Simulation summary

## LiAgPdCl<sub>6</sub> (space group P312)
HSE results
calculated lowest direct bandgap: 1.01 eV

## ThRhBi (space group F-43m)
HSE results
calculated band gap E<sub>g</sub>: 1.02 eV